We ran transition-state theory on r2SCAN+rVV10 on MoCl5 adsorbed on β-Si3N4(0001) surface terminated with 6.0 OH nm⁻² and 6.0 NH nm⁻² (lateral cell area: 1.50 nm²) (remark: not checked against measurements; includes a surface proton's move; the slab has a lower form) and found that its Arrhenius activation energy for molecular desorption (250 °C) is 1.54 eV, its log10 of the prefactor of molecular desorption in s⁻¹ at 250 °C is 17.9, its base-10 logarithm of the rate constant for desorption of the intact molecule in s⁻¹ at 150 °C is -0.4, its base-10 logarithm of the rate constant for desorption of the intact molecule in s⁻¹ at 250 °C is 3.1, its base-10 logarithm of the rate constant for desorption of the intact molecule in s⁻¹ at 350 °C is 5.5 and its base-10 logarithm of the rate constant for desorption of the intact molecule in s⁻¹ at 450 °C is 7.2.
We ran scalar-relativistic PBE0 on an isolated pair of neutral Cu and Tc atoms (lowest electronic state found, relative to the separate atoms) (remark: not checked against measurements) and found that its pair potential V(r) at r = 0.7 Å is 561.4 eV, its pair potential V(r) at r = 0.8 Å is 322.1 eV, its pair potential V(r) at r = 0.9 Å is 193.3 eV, its pair potential V(r) at r = 1 Å is 119.0 eV, its pair potential V(r) at r = 1.1 Å is 73.98 eV and its pair potential V(r) at r = 1.2 Å is 46.27 eV.
We ran ωB97X-D3(BJ) on gaseous InMe(SiH3)⁺ (singlet, cation of: methyl(silyl)indium) and found that its net Hirshfeld charge on the In atom is 0.81 e, its net Hirshfeld charge on the Me ligand is -0.01 e and its summed Hirshfeld charge of the atoms in the silyl ligand is 0.20 e.
When CH adsorbed on the Si-terminated (10-11) surface of hexagonal MoSi2 is calculated with rev-vdW-DF2 (remark: this method missed its lab check), the formation energy (reference species: CH4(g), H2(g)) is 0.97 eV.